DFT results

We ran HSE06@PBE on monoclinic SnSi2O6 (C2) (biaxially strained by -2.25% in the (001) plane) and found that its calculated band gap is 5.23 eV.

When rhombohedral Zn2SeTe (R3m) is calculated with DFT-PBE, the volume is 26.5 Å³ per atom.

We ran DFT-PBEsol on monoclinic Zn5S3Te2 (C2) (ε = +3% along [010], all other strain components zero) and found that its mean electron mass is 0.12 electron masses.

When 2H-SnS2 (P-3m1) (biaxially strained by -2.4% in the (0001) plane) is calculated with r²SCAN+D3(BJ), the volume is 22.2 Å³ per atom.